Sn₇InNi₄ in P4̄3m, No. 215 by DFT (r2SCAN) → maximum phonon frequency at Γ (simulation cell) 189.6 cm^-1
NaLiClI in Cc by DFT (r2SCAN) → maximum phonon frequency at Γ (simulation cell) 365.9 cm^-1, Li₂ClI–Na₂ClI mixing energy (I4̄2d endmembers as reference) -3.941 meV atom⁻¹
In2PBi in I-42d by DFT-PBEsol → maximum phonon frequency at Γ (simulation cell) 299.6 cm^-1
ordered Mo₀.₇₅W₀.₂₅SSe in P1, No. 1 by rVV10 → maximum phonon frequency at Γ (simulation cell) 408.0 cm^-1, MoSSe–WSSe mixing energy (Cm endmembers as reference) -1.804 meV atom⁻¹
ordered ScIn₀.₅Ga₀.₅S₃ in Pm, No. 6 by r2SCAN+D3(BJ) → maximum phonon frequency at Γ (simulation cell) 398.7 cm^-1, ScInS₃–ScGaS₃ mixing energy (P21/m endmembers as reference) 9.132 meV atom⁻¹
chalcopyrite silver indium diselenide by SevenNet-l3i5 (machine-learned potential) → maximum phonon frequency at Γ (simulation cell) 192.5 cm^-1
B₂PN in Amm2, No. 38 by DFT (LDA) → maximum phonon frequency at Γ (simulation cell) 1278 cm^-1
PbLu2O4 in Cmcm by hybrid DFT (HSE06) → maximum phonon frequency at Γ (simulation cell) 551.1 cm^-1
InLi₂Na₃O₄ in C2, No. 5 by DFT (r2SCAN) → maximum phonon frequency at Γ (simulation cell) 556.2 cm^-1
potassium lutetium sulfide in P3̄m1, No. 164 by PET-MAD-S 1.6 (machine-learned potential) → maximum phonon frequency at Γ (simulation cell) 287.1 cm^-1
SnTiCa₂O₆ in Fm3̄m, No. 225 by hybrid DFT (HSE06) → maximum phonon frequency at Γ (simulation cell) 901.6 cm^-1
Al₂InPSb₂ in Imm2, No. 44 by PET-OMat-S (machine-learned potential) → maximum phonon frequency at Γ (simulation cell) 407.5 cm^-1
Ga3AlP3N in Pmm2 by DFT (r2SCAN) → maximum phonon frequency at Γ (simulation cell) 533.9 cm^-1
Bi3SbSi2O10 in P1 by DFT (r2SCAN) → maximum phonon frequency at Γ (simulation cell) 1042 cm^-1
Sr₂BaS₃ in P3̄m1, No. 164 by DFT-PBEsol → maximum phonon frequency at Γ (simulation cell) 254.9 cm^-1
Ta2Co in I4/mcm by SevenNet-l3i5 (machine-learned potential) → maximum phonon frequency at Γ (simulation cell) 248.4 cm^-1
ordered Sr₁.₇₅Ca₀.₂₅As in C2/m, No. 12 by hybrid DFT (HSE06) → maximum phonon frequency at Γ (simulation cell) 216.0 cm^-1, Sr₂As–Ca₂As mixing energy (I4/mmm endmembers as reference) -11.45 meV atom⁻¹
FeCaOS in P2₁, No. 4, +2.4% biaxial strain parallel to (100) by PET-OMat-S+D3(BJ) (machine-learned potential) → maximum phonon frequency at Γ (simulation cell) 525.9 cm^-1, energy difference ΔE with respect to the unstrained lattice 8.403 meV atom⁻¹, average in-plane stress (tensile positive) 3.042 GPa
Rb2ZrClI4Br in I4mm by hybrid DFT (HSE06) → maximum phonon frequency at Γ (simulation cell) 318.2 cm^-1
In₂ZnRh₂La in Cccm, No. 66 by DFT (r2SCAN) → maximum phonon frequency at Γ (simulation cell) 243.9 cm^-1
K2NiF4-type barium orthostannate by DFT (r2SCAN) → maximum phonon frequency at Γ (simulation cell) 712.8 cm^-1
A15 Mo3Ge in Pm-3n by PET-OMat-S (machine-learned potential) → maximum phonon frequency at Γ (simulation cell) 281.8 cm^-1
BiLi₄K₂As in Pmm2, No. 25 by hybrid DFT (HSE06) → maximum phonon frequency at Γ (simulation cell) 429.5 cm^-1, KLi₂As–KLi₂Bi mixing energy (Pmmn endmembers as reference) 11.79 meV atom⁻¹
ZnCu₂GeSeS₂Te in Cm, No. 8 by DFT (r2SCAN) → maximum phonon frequency at Γ (simulation cell) 319.0 cm^-1, Cu₂ZnGeS₃Te–Cu₂ZnGeSe₃Te mixing energy (Cm endmembers as reference) 9.008 meV atom⁻¹
Sb₂S₂Se in Pnnm, No. 58 by DFT-PBEsol → maximum phonon frequency at Γ (simulation cell) 241.5 cm^-1
ordered PbSe₀.₅S₀.₂₅Te₀.₂₅ in Cm, No. 8 by hybrid DFT (HSE06) → maximum phonon frequency at Γ (simulation cell) 169.9 cm^-1, Pb₄S₃Te–Pb₄Se₃Te mixing energy (C2/m endmembers as reference) 0.702 meV atom⁻¹
SrAuSb in F-43m by MACE-MPA-0 (machine-learned potential) → maximum phonon frequency at Γ (simulation cell) 137.3 cm^-1
BiYK₂SeS₃ in Pm, No. 6 by DFT (r2SCAN) → maximum phonon frequency at Γ (simulation cell) 253.0 cm^-1, K₂YBiS₄–K₂YBiSe₄ mixing energy (P2/m endmembers as reference) 7.77 meV atom⁻¹
Cs3Rb3H3Br2Cl in Cm by DFT (r2SCAN) → maximum phonon frequency at Γ (simulation cell) 546.9 cm^-1, CsRbHCl–CsRbHBr mixing energy (R3m endmembers as reference) 1.295 meV atom⁻¹
boron nitride in F4̄3m, No. 216 by PET-OMAD-S (machine-learned potential) → maximum phonon frequency at Γ (simulation cell) 1120 cm^-1
Ga₂ZnSiAsP₃ in Cm, No. 8 by hybrid DFT (HSE06) → maximum phonon frequency at Γ (simulation cell) 479.0 cm^-1, ZnGa₂SiAs₄–ZnGa₂SiP₄ mixing energy (I4̄2m endmembers as reference) 4.383 meV atom⁻¹
H3SI in R3m by rev-vdW-DF2 → maximum phonon frequency at Γ (simulation cell) 2135 cm^-1